Simulation summary

Compound & Symmetry & Method & ν (Hill average) & Isotropic aggregate V_P [km/s] & Transverse acoustic velocity v_T in polycrystalline form [km/s] & Θ_D (elastic) [K] & experiment \\
\hline
NaCl-type calcium monoselenide & - & DFT (PBEsol) & 0.227 & 5.023 & 2.984 & 335.3 & - \\
CaPdAu4 & F-43m, no. 216 & DFT (PBEsol) & 0.348 & 3.664 & 1.770 & 222.8 & - \\
CsCl-type caesium iodide & - & DFT-LDA & 0.252 & 2.459 & 1.416 & 134.2 & Poisson's ratio 0.26 (CsCl type), longitudinal speed of sound 2.225 km/s (CsCl type, 286 K, Hill average of single-crystal elastic constants, ultrasonic pulse), transverse speed of sound 1.276 km/s (CsCl type, 286 K, Hill average from single-crystal constants, ultrasonic pulse), Debye temperature 126 K (CsCl structure, 298 K, from elastic constants) \\
TiTaWMo & Cmm2, no. 35 & DFT (PBEsol) & 0.360 & 4.885 & 2.287 & 304.3 & - \\
CaZrCl6 & Fm-3m, no. 225 & DFT (PBEsol) & 0.321 & 4.700 & 2.413 & 247.7 & - \\
W3Mo & Pm-3n, no. 223 & r2SCAN meta-GGA & 0.304 & 5.423 & 2.880 & 379.2 & - \\
MgPbF6 & Fm-3m, no. 225 & DFT (PBEsol) & 0.302 & 5.161 & 2.749 & 358.5 & - \\
Li2CuSb & F-43m, no. 216 & DFT (PBEsol) & 0.230 & 4.518 & 2.674 & 355.3 & - \\
InZrCu4 & F-43m & DFT (PBEsol) & 0.360 & 4.771 & 2.228 & 307.8 & - \\
zincblende magnesium monosulfide & - & DFT (PBEsol) & 0.359 & 6.313 & 2.964 & 351.7 & - \\
Gd3Sc3TeO12 & R3 & DFT (PBEsol) & 0.299 & 6.178 & 3.308 & 473.2 & - \\
Co3NiCu8 & P-3m1, no. 164 & DFT (PBEsol) & 0.321 & 5.569 & 2.857 & 428.7 & - \\